Calculated properties

gaseous CoF(CO)3, name: tricarbonylfluorocobalt by ωB97M-V//ωB97X-D3(BJ) (remark: a ground state's spin is unsure) => energy of the optimised cation relative to the vertically ionised molecule -0.71 eV
gaseous IF5, name: iodine pentafluoride by ωB97M-V//ωB97X-D3(BJ) => energy of the optimised cation relative to the vertically ionised molecule -0.47 eV, change in anion energy upon geometry optimization from the neutral structure -1.97 eV
gaseous RuH4, name: ruthenium tetrahydride by ωB97M-V//ωB97X-D3(BJ) => cation relaxation energy (E_rearranged − E_neutral geometry) -1.03 eV, change in anion energy upon geometry optimization from the neutral structure -0.49 eV
gaseous Sb(CF3)2, name: bis(trifluoromethyl)antimony by ωB97M-V//ωB97X-D3(BJ) => cation relaxation energy (E_rearranged − E_neutral geometry) -0.85 eV, change in anion energy upon geometry optimization from the neutral structure -0.15 eV
gaseous MoF5(NHtBu), name: (tert-butylamido)pentafluoromolybdenum by ωB97M-V//ωB97X-D3(BJ) (remark: the ion is at best metastable) => energy of the optimised cation relative to the vertically ionised molecule -1.01 eV
gaseous Ru(NH2), name: amidoruthenium by ωB97M-V//ωB97X-D3(BJ) => energy of the optimised cation relative to the vertically ionised molecule 0.00 eV
gaseous VO2, name: vanadium dioxide by ωB97M-V//ωB97X-D3(BJ) => energy of the optimised cation relative to the vertically ionised molecule -0.51 eV
gaseous ReCl2, name: rhenium dichloride by ωB97M-V//ωB97X-D3(BJ) => energy of the optimised cation relative to the vertically ionised molecule -0.63 eV, change in anion energy upon geometry optimization from the neutral structure -0.02 eV